Simulation summary

Compound	Space group	Case	experimental value	Method	Remark	Result
rhombohedral Ti$_{4}$HfCN$_{4}$	#160	-	-	PET-OMAD-S (machine-learned potential)	without LO-TO splitting	highest phonon wavenumber at q = 0 (without LO–TO splitting) 670 cm-1
TiO$_{2}$-II	#60	-	TiO2 (rutile, P42/mnm): Debye temperature 726 K (derived from elastic constants)	PBEsol	-	Debye temperature (elastic) 692.8 K
HgPbO3	R32	-1% biaxial strain in the (0001) plane	-	r2SCAN	-	ΔE vs. the undeformed cell 2.283 meV per atom; mean biaxial stress (tension positive) -2.330 GPa
orthorhombic NbCoCu	#74	-	-	PBEsol	-	DOS near E$_{F}$ (about ±0.2 eV) 1.286 states/eV per atom; spin polarization ratio near the Fermi energy 4.69 %; highest spin magnetic moment among all atomic sites 0.186 Bohr magnetons